Simulation summary

We ran MS1 on NbV2Sn (space group Ama2) and found that its DOS within ~0.2 eV of E_F is 1.171 states/eV per atom. When Mo2Al3 (space group I4/mmm) ((001) plane strained biaxially by -2.4%) is calculated with OFR2, the DOS within ~0.2 eV of E_F is 0.592 states/eV per atom and the average in-plane stress (σ_xx + σ_yy)/2 (tensile > 0) is -5.133 GPa. We ran GGA-PBEsol on LaNbP2 (space group R-3m) (lattice fixed to that of LaHfP2) and found that its DOS within ~0.2 eV of E_F is 0.419 states/eV per atom, its mean Fermi velocity ⟨v_F⟩ is 3.711 10⁵ m/s, its G_H is 58.80 GPa, its VRH-averaged elastic modulus E is 146.0 GPa, its single-crystal elastic constant C11 is 163.0 GPa and its single-crystal elastic constant C12 is 46.04 GPa. We ran r²SCAN on LaFeGe3 (space group I4mm) and found that its DOS within ~0.2 eV of E_F is 0.483 states/eV per atom. We ran MS-PBEl on LaPtO4 (space group P-1) and found that its DOS within ~0.2 eV of E_F is 0.562 states/eV per atom. When Cr3Ru (space group Cmcm) is calculated with GGA-PBEsol (remark: doubtful), the DOS within ~0.2 eV of E_F is 1.094 states/eV per atom, the DOS spin polarization near E_F is 6.91 % and the largest single-site spin moment (m_max) is 0.823 Bohr magnetons. We ran GGA-PBEsol on Ba3Mg3In2Ga (space group P-62m) ((11-20) plane strained biaxially by +2%) and found that its DOS within ~0.2 eV of E_F is 0.850 states/eV per atom, its energy difference ΔE with respect to the unstrained lattice is 3.518 meV per atom and its average in-plane stress (σ_xx + σ_yy)/2 (tensile > 0) is 0.917 GPa. We ran r²SCAN on RuCo3Ag (space group R3m) and found that its DOS within ~0.2 eV of E_F is 0.823 states/eV per atom, its DOS spin polarization near E_F is -34.95 % and its largest single-site spin moment (m_max) is 1.961 Bohr magnetons. We ran GGA-PBEsol on TiCr5Al2 (space group P-4m2) and found that its DOS within ~0.2 eV of E_F is 0.758 states/eV per atom. We ran PBEsol+U on ScPd3B (space group Pm-3m) and found that its DOS within ~0.2 eV of E_F is 0.746 states/eV per atom. When Mo5Co3Ni2 (space group Cm) (at 10 GPa) is calculated with GGA-PBEsol, the DOS within ~0.2 eV of E_F is 1.071 states/eV per atom. When HfWCSi (space group R3m) is calculated with LDA, the DOS within ~0.2 eV of E_F is 0.428 states/eV per atom and the mean Fermi velocity ⟨v_F⟩ is 3.913 10⁵ m/s.